YN in P63/mmc by DFT-r2SCAN => electronic contribution to the dielectric constant 6.31, lattice contribution to the permittivity ε_latt 29.4, real part of the refractive index 2.51, optical birefringence 0.254, reflectance in the transparent region below the gap 0.185, electronic contribution to the polarizability 5.23 Å³ per formula unit
GdTaO4 in I41/a by r²SCAN and HSE06 => electronic contribution to the dielectric constant 4.04, lattice contribution to the permittivity ε_latt 13.8, real part of the refractive index 2.01, optical birefringence 0.042, reflectance in the transparent region below the gap 0.113, electronic contribution to the polarizability 9.21 Å³ per formula unit
CaSn(PO4)2 in C2/m by DFT-HSE06 => electronic contribution to the dielectric constant 2.75, real part of the refractive index 1.66, optical birefringence 0.029, reflectance in the transparent region below the gap 0.061, electronic contribution to the polarizability 13.3 Å³ per formula unit
Ga3BN4 in Cm by DFT-r2SCAN (remark: has imaginary modes) => electronic contribution to the dielectric constant 5.39, real part of the refractive index 2.32, optical birefringence 0.047, reflectance in the transparent region below the gap 0.158, electronic contribution to the polarizability 11.3 Å³ per formula unit, ω_LO,max 954 cm⁻¹
Cs2AgSbCl6 double perovskite in Fm-3m by DFT-HSE06 => electronic contribution to the dielectric constant 3.94, real part of the refractive index 1.99, optical birefringence 0.000, reflectance in the transparent region below the gap 0.109, electronic contribution to the polarizability 35.4 Å³ per formula unit
CdCl2-type CdBr2 by DFT-HSE06 => electronic contribution to the dielectric constant 3.77, real part of the refractive index 1.94, optical birefringence 0.154, reflectance in the transparent region below the gap 0.102, electronic contribution to the polarizability 9.89 Å³ per formula unit; vs measured: refractive index = 2.027 (at 589 nm, middle principal value)
InAlS2 in C2/c by r²SCAN and r²SCAN+rVV10 => electronic contribution to the dielectric constant 8.96, real part of the refractive index 2.99, optical birefringence 1.195, reflectance in the transparent region below the gap 0.249, electronic contribution to the polarizability 16.5 Å³ per formula unit, ω_LO,max 481 cm⁻¹
LiO2 in Pbca by r²SCAN and HSE06 => electronic contribution to the dielectric constant 2.50, lattice contribution to the permittivity ε_latt 10.8, real part of the refractive index 1.58, optical birefringence 0.135, reflectance in the transparent region below the gap 0.051, electronic contribution to the polarizability 2.28 Å³ per formula unit